Al8SbAs7 (F-43m), interstitial C, an ordered alloy / r2SCAN / r_min(C–As), charge state q = +1 1.85 angstrom / r_min(C–As), charge state q = 0 1.86 angstrom / r_min(C–As), charge state q = -1 1.94 angstrom / r_min(C–Al), charge state q = -2 1.93 angstrom